Computed values

CuTaS2 [#194] by r2SCAN meta-GGA -> volume-specific absorption cross-section σ_abs/V of a small sphere in H₂O (400–700 nm) 11 μm²/μm³, volume-specific absorption cross-section σ_abs/V of a small sphere in H₂O (700–1350 nm) 2.5 μm²/μm³
SrCa8Rh2 [C2/m] by r2SCAN meta-GGA -> volume-specific absorption cross-section σ_abs/V of a small sphere in H₂O (400–700 nm) 45 μm²/μm³, volume-specific absorption cross-section σ_abs/V of a small sphere in H₂O (700–1350 nm) 8.0 μm²/μm³
LiCa2Pt4Si3 [#115] by r2SCAN meta-GGA -> volume-specific absorption cross-section σ_abs/V of a small sphere in H₂O (400–700 nm) 26 μm²/μm³, volume-specific absorption cross-section σ_abs/V of a small sphere in H₂O (700–1350 nm) 6.3 μm²/μm³
Cs2Pb2PaS6 [#12] by r²SCAN+rVV10 -> volume-specific absorption cross-section σ_abs/V of a small sphere in H₂O (400–700 nm) 4.1 μm²/μm³, volume-specific absorption cross-section σ_abs/V of a small sphere in H₂O (700–1350 nm) 4.5 μm²/μm³
CaSc2Ga3 [#123] by r2SCAN meta-GGA -> volume-specific absorption cross-section σ_abs/V of a small sphere in H₂O (400–700 nm) 15 μm²/μm³, volume-specific absorption cross-section σ_abs/V of a small sphere in H₂O (700–1350 nm) 4.7 μm²/μm³
Ti5Os4Be [#123] by r2SCAN meta-GGA -> volume-specific absorption cross-section σ_abs/V of a small sphere in H₂O (400–700 nm) 5.7 μm²/μm³, volume-specific absorption cross-section σ_abs/V of a small sphere in H₂O (700–1350 nm) 2.1 μm²/μm³
NiRhZnAl [#216] by r2SCAN meta-GGA -> volume-specific absorption cross-section σ_abs/V of a small sphere in H₂O (400–700 nm) 21 μm²/μm³, volume-specific absorption cross-section σ_abs/V of a small sphere in H₂O (700–1350 nm) 7.1 μm²/μm³
Y2GeSb [#63] by r²SCAN+rVV10 -> volume-specific absorption cross-section σ_abs/V of a small sphere in H₂O (400–700 nm) 12 μm²/μm³, volume-specific absorption cross-section σ_abs/V of a small sphere in H₂O (700–1350 nm) 6.7 μm²/μm³